formula  space group  case  functional  result
Co$_6$Fe$_3$Al$_2$In  #71  -1.5% strain applied along the [100] axis  PBEsol  density of states N(E) averaged over approximately E$_F$ ± 0.4 eV 0.507 states/eV per atom; spin polarization near the Fermi level -13.11 %; largest on-site spin moment 2.780 Bohr magnetons; strain-induced change in total energy 2.169 meV per atom; uniaxial stress σ (positive in tension) -3.808 GPa
Au$_3$AgIn$_3$Sb$_2$  #20  -  PBEsol  density of states N(E) averaged over approximately E$_F$ ± 0.4 eV 0.348 states/eV per atom; energy relative to the I$\bar{4}$m2 ordering -5.850 meV per atom
ordered ScTe$_{0.75}$Se$_{0.25}$  #65  -  r2SCAN  density of states N(E) averaged over approximately E$_F$ ± 0.4 eV 0.611 states/eV per atom
Ca$_3$Mo$_2$O$_7$  #139  lattice fixed to that of Ca$_3$Mn$_2$O$_7$  HSE06  density of states N(E) averaged over approximately E$_F$ ± 0.4 eV 0.285 states/eV per atom